MoSn3S6Se2 (C2/m, monoclinic) / MACE-MPA-0 (machine-learned potential) / VRH shear modulus G 19.93 GPa / modulus of elasticity (Hill average) 49.35 GPa / ν (Hill average) 0.238 / isotropic aggregate VP 3.562 km s⁻¹ / polycrystalline shear wave velocity 2.089 km s⁻¹ / elastic Debye temperature θD 238.0 K
Rh2Al2Sn (P-3m1) / PET-OMAD-S (machine-learned potential) / VRH shear modulus G 56.41 GPa / modulus of elasticity (Hill average) 150.0 GPa / single-crystal elastic constant C11 232.4 GPa / single-crystal elastic constant C12 109.3 GPa / single-crystal elastic constant C13 98.80 GPa / single-crystal elastic constant C33 239.3 GPa
Ga5AlSb3As3 (P3m1, trigonal) / r²SCAN / VRH shear modulus G 36.78 GPa / modulus of elasticity (Hill average) 91.69 GPa / single-crystal elastic constant C11 113.5 GPa / single-crystal elastic constant C12 37.38 GPa / single-crystal elastic constant C13 28.62 GPa / single-crystal elastic constant C33 125.7 GPa
MgNb2S4 (Imm2, orthorhombic), under 4 GPa pressure / SG4 / VRH shear modulus G 33.84 GPa / modulus of elasticity (Hill average) 92.29 GPa / ν (Hill average) 0.364 / isotropic aggregate VP 5.819 km s⁻¹ / polycrystalline shear wave velocity 2.694 km s⁻¹